First-principles data

formula  space group  case  theory  remark  result
YTaO4  P2_1, no. 4  -  DFT (PBEsol)  -  directionally averaged hole effective mass (harmonic mean) 1.883 m_e
Sr2ZrTiO6  Pmm2, no. 25  under 6 GPa pressure  DFT (PBEsol)  doubtful  directionally averaged hole effective mass (harmonic mean) 1.351 m_e
SrPbTi2O6  P4/mmm, no. 123  ε_biax = +2% in the (001) plane  r2SCAN+rVV10  doubtful  directionally averaged hole effective mass (harmonic mean) 1.689 m_e
H2TeO3  P1  at 10 GPa  PBEsol+D3  -  directionally averaged hole effective mass (harmonic mean) 1.723 m_e
Sc2GeSb2Se7  P-3m1  +1.5% biaxial strain in the (0001) plane  rev-vdW-DF2  doubtful  directionally averaged hole effective mass (harmonic mean) 0.771 m_e
CsAu  Pm-3m, no. 221  -  DFT (PBEsol)  -  directionally averaged hole effective mass (harmonic mean) 0.106 m_e
Na6CdI8  Fm-3m, no. 225  -  r2SCAN+D3(BJ)  doubtful  directionally averaged hole effective mass (harmonic mean) 1.446 m_e
W3MoS6Se2  P3m1  +3% uniaxial strain along [11-20]  DFT-LDA  -  directionally averaged hole effective mass (harmonic mean) 0.662 m_e
HfSnSi2O8  I-4m2, no. 119  fixed HfGeSi2O8 cell  DFT (PBE)  -  directionally averaged hole effective mass (harmonic mean) 2.072 m_e
AlTaO4  Cmc2_1, no. 36  -  r2SCAN meta-GGA  doubtful  directionally averaged hole effective mass (harmonic mean) 1.319 m_e
TiSiO4  Imm2, no. 44  under 7.5 GPa pressure  DFT (PBE)  doubtful  directionally averaged hole effective mass (harmonic mean) 1.800 m_e
Hf2TiS6  C2/m, no. 12  ε_biax = +2% in the (001) plane  LAK  -  directionally averaged hole effective mass (harmonic mean) 0.770 m_e
NaLiSe2  P-3m1, no. 164  -  r2SCAN meta-GGA  -  directionally averaged hole effective mass (harmonic mean) 1.179 m_e; energy relative to the ordered P63/mmc structure -10.83 meV/atom
LaScTa2O8  Cm, no. 8  -  BLYP  doubtful  directionally averaged hole effective mass (harmonic mean) 4.211 m_e
Sc2AlN3  Imm2, no. 44  fixed In2AlN3 cell  PW91  -  directionally averaged hole effective mass (harmonic mean) 2.213 m_e
La2PbTiO6  I4/m  -  DFT (PBE)  -  directionally averaged hole effective mass (harmonic mean) 0.565 m_e
Zr3Ge3N8  Imm2, no. 44  uniaxial strain ε = +1% along [001]  DFT (PBE)  doubtful  directionally averaged hole effective mass (harmonic mean) 2.471 m_e
B2NP  Pmm2, no. 25  under 0.5 GPa pressure  rev-vdW-DF2  doubtful  directionally averaged hole effective mass (harmonic mean) 0.477 m_e
CsRbGe2Cl6  P4/mmm, no. 123  -  DFT (PBEsol)  -  directionally averaged hole effective mass (harmonic mean) 0.057 m_e
ZrTi3O8  P-4m2  at 8 GPa  DFT (PBE)  doubtful  directionally averaged hole effective mass (harmonic mean) 1.778 m_e
vacancy-ordered double perovskite Cs2PtI6  -  -  DFT (PBEsol)  doubtful  directionally averaged hole effective mass (harmonic mean) 0.758 m_e
Ga5InN6  P3m1, no. 156  -  DFT-LDA  -  directionally averaged hole effective mass (harmonic mean) 0.475 m_e
Sr2HfTiO6  Pmm2, no. 25  -  r2SCAN meta-GGA  doubtful  directionally averaged hole effective mass (harmonic mean) 1.323 m_e
Ba2PSbO6  Fm-3m, no. 225  -  DFT (PBE)  -  directionally averaged hole effective mass (harmonic mean) 1.060 m_e; Voigt–Reuss–Hill shear modulus 66.78 GPa; E_VRH 172.3 GPa; Poisson's ratio (Voigt–Reuss–Hill average) 0.290; longitudinal sound speed in the polycrystalline material 5.931 km s⁻¹
CuAg2TeS3Br  Cm, no. 8  -  DFT (PBE)  doubtful  directionally averaged hole effective mass (harmonic mean) 0.661 m_e
Ga3PAs2  P3m1, no. 156  fixed Al3PAs2 cell  DFT-LDA  -  directionally averaged hole effective mass (harmonic mean) 0.114 m_e
GaAl2B3N6  Cm, no. 8  uniaxial strain ε = +3% along [100]  DFT (PBEsol)  -  directionally averaged hole effective mass (harmonic mean) 0.796 m_e; energy relative to the unstrained structure 8.198 meV/atom; uniaxial stress (+ tensile, − compressive) 9.400 GPa
GaInO3  R3c  +3% biaxial strain in the (0001) plane  DFT (PBE)  -  directionally averaged hole effective mass (harmonic mean) 1.853 m_e; average in-plane stress (tensile positive) 9.929 GPa
Ga5P2As3  I-4m2, no. 119  uniaxial strain ε = +0.5% along [100]  vdW-DF-C09  -  directionally averaged hole effective mass (harmonic mean) 0.101 m_e
GaAlO3  R3m, no. 160  -  PBE+D3  -  directionally averaged hole effective mass (harmonic mean) 0.785 m_e
Al2O3  Pna2_1, no. 33  ε_biax = -1.2% in the (010) plane  r2SCAN meta-GGA  doubtful  directionally averaged hole effective mass (harmonic mean) 2.656 m_e
BaSrTi2O6  P4/mmm, no. 123  uniaxial strain ε = -2.4% along [110]  AM05  -  directionally averaged hole effective mass (harmonic mean) 1.149 m_e